First-principles data

compound & symmetry & theory & mean Bader charge (Tl) [e] & mean Bader charge (Ca) [e] & mean Bader charge (Np) [e] & mean Bader charge (S) [e] \\
\hline
Tl$_{2}$CaNpS$_{4}$ & #10 & r2SCAN+rVV10 & 0.60 & 1.51 & 2.02 & -1.18 \\